formula & symmetry & case & theory & remark & result \\
\hline
monoclinic HfO2 & P21/c & Ba on Hf's site next to Ti on Hf's site, charge -3, spin 1/2, about C1 symmetry, nucleus: O with 1 Ti at 1.83 Å, 1 Hf at 2.03 Å and 1 Ba at 2.40 Å, 1.83 Å from the atom with the most spin & DD-PBE0 on HSE06 geometries & - & isotropic ¹⁷O hyperfine coupling a 5.38 MHz; axial ¹⁷O hyperfine coupling b (A∥ = a + 2b) -1.00 MHz; quadrupole coupling eQVzz/h of ¹⁷O 2.12 MHz; net spin on the atom (in its Voronoi cell) -0.014 electrons \\
alpha-Al2O3 & R-3c & Ir on Al's site, charge -2, spin 1, about C3 symmetry, nucleus: O with 4 Al at 1.84 to 2.00 Å, 4.87 Å from the atom with the most spin, mean of 3 alike & hybrid DFT (HSE06) & this charge is never the stable one & isotropic ¹⁷O hyperfine coupling a -1.63 MHz; axial ¹⁷O hyperfine coupling b (A∥ = a + 2b) -0.33 MHz; quadrupole coupling eQVzz/h of ¹⁷O 3.09 MHz; field-gradient asymmetry η 0.43; net spin on the atom (in its Voronoi cell) 0.004 electrons; net p spin on the atom (in its PAW sphere) 0.002 electrons \\